DFT results

rorisite (CaFCl) (space group P4/nmm, tetragonal) ((001) biaxial strain, ε = +3%) was studied in GW (G0W0 from PBE), where its calculated smallest direct gap equals 9.008 eV.